B$_2$NP in Pmn2$_1$ | PBEsol | unit-cell parameter a 2.864 Å | b lattice parameter 5.063 Å | c 4.717 Å | density ρ 3.233 g/cm3 | ⟨d$_{NN}$⟩ 1.673 Å | shortest P–neighbor distance in the first coordination shell 1.868 Å
Y$_4$ZrNbZn$_6$ in C2/m | optB86b-vdW | calculated E$_g$ 0.00 eV
Mn2PtGe in P4/mmm, -3.6% uniaxial strain along [100], other dimensions held | PBEsol (remark: without LO-TO splitting) | highest phonon wavenumber at q = 0 (without LO–TO splitting) 293 cm⁻¹
YAlCO in R$\bar{3}$m | PBEsol (remark: without LO-TO splitting) | highest phonon wavenumber at q = 0 (without LO–TO splitting) 749 cm⁻¹
CaMg$_2$NBi in P4/mmm | PET-OMAD-S (machine-learned potential) | heat of formation -0.75 eV/atom
Nb4InSiC2 in P-6m2 | PBEsol | density of states N(E) averaged over approximately E$_F$ ± 0.2 eV 0.429 states/eV per atom | arithmetic mean of the Voigt and Reuss shear moduli 103.3 GPa | E$_{VRH}$ 262.8 GPa | stiffness matrix element C11 298.7 GPa | stiffness matrix element C12 111.8 GPa | stiffness matrix element C13 154.0 GPa
Y$_3$ScAu$_4$ in P4/mmm | PET-OMat-S (machine-learned potential) (remark: without LO-TO splitting) | highest phonon wavenumber at q = 0 (without LO–TO splitting) 190 cm⁻¹
VHfCN in I$\bar{4}$m2, in the TiHfCN lattice | r2SCAN | density of states N(E) averaged over approximately E$_F$ ± 0.2 eV 0.445 states/eV per atom
stannite Cu$_2$CdSiTe$_4$, biaxial ε$_∥$ = +3%, (110) plane | r2SCAN (remark: without LO-TO splitting) | highest phonon wavenumber at q = 0 (without LO–TO splitting) 334 cm⁻¹
Ga$_2$Al$_5$Sb$_7$ in R3m | PET-OMat-S+D3(BJ) (machine-learned potential) | average volume per atom 29.0 Å^3/atom
ordered Mg$_{0.6}$Cd$_{0.4}$Se in I$\bar{4}$m2 | r2SCAN | frequency of the lowest Γ-point optical mode (negative values denote imaginary frequencies) 38.77 cm⁻¹
Ti$_4$GaN$_2$S in P$\bar{6}$m2 | MACE-MPA-0 (machine-learned potential) | bulk modulus B 169 GPa
NaLi$_2$Ac$_3$Sb$_3$H$_3$ in R3 | PBEsol | conduction-band effective mass 0.28 mₑ
TaW$_3$N$_4$ in Cmm2 | SevenNet-l3i5 (machine-learned potential) (remark: without LO-TO splitting) | highest phonon wavenumber at q = 0 (without LO–TO splitting) 581 cm⁻¹
2H-WSe2 in P63/mmc, +6.75% shear strain between [1-100] and [11-20] | HSE06+D3 | calculated E$_g$ 1.52 eV [experiment: unstrained WSe2 (P63/mmc): band gap = 1.16 eV (single crystal, indirect, photocurrent spectroscopy)]
Sn$_2$Se$_3$ (tin sesquiselenide) in R$\bar{3}$m | LDA | bulk modulus B 48 GPa
Ba2Y2AsP in Imma, on the lattice of Ba2Sc2AsP | HSE06 | calculated E$_g$ 0.00 eV
Ir2Ni in P-3m1, +2% uniaxial strain along [11-20], other dimensions held | r2SCAN | total magnetic moment per atom 0.21 μB/atom
Si$_2$Sb$_2$TeSe$_5$ in P1 | r2SCAN | conduction-band effective mass 0.18 mₑ
In$_2$NAs in Pmc2$_1$ | WC | heat of formation -0.05 eV/atom
MnCo$_2$Pb in Fm$\bar{3}$m | revTPSS | density of states N(E) averaged over approximately E$_F$ ± 0.2 eV 0.432 states/eV per atom | mean magnitude of the group velocity on the Fermi surface 4.863 10⁵ m/s | near-E$_F$ spin polarization 39.52 % | maximum atom-resolved spin moment 3.299 μ_B
VWCN in Pmn2$_1$, in the NbWCN lattice | HSE06 | calculated E$_g$ 0.00 eV
InGaAl3Sb5 in Imm2 | LDA (remark: doubtful: it includes the strain energy of another functional's geometry) | heat of formation -0.11 eV/atom
AgY$_2$ScC in P4/mmm | r2SCAN | heat of formation -0.41 eV/atom